{"formula": "GdBi", "sg": "No. 123", "xc": "DFT (r2SCAN)", "magnetic moment [μB/atom]": 3.81}
{"formula": "SmAsO4", "sg": "I41/a", "xc": "DFT (r2SCAN)", "remark": "4f moments left out", "magnetic moment [μB/atom]": 0.00}
{"formula": "high-temperature cubic KClO4", "xc": "DFT (r2SCAN)", "magnetic moment [μB/atom]": 0.00}
{"formula": "TaGe2", "sg": "P6222", "xc": "DFT (PBEsol)", "magnetic moment [μB/atom]": 0.00}
{"formula": "Zr3SiO8", "sg": "No. 215", "xc": "DFT (r2SCAN)", "magnetic moment [μB/atom]": 0.00}
{"formula": "BiInTe", "sg": "P-3m1", "xc": "hybrid DFT (HSE06)", "magnetic moment [μB/atom]": 0.00}
{"formula": "La3AlBr3", "sg": "No. 221", "xc": "DFT (r2SCAN)", "magnetic moment [μB/atom]": 0.00}
{"formula": "orthorhombic Ta3N5", "xc": "DFT (r2SCAN)", "magnetic moment [μB/atom]": 0.00}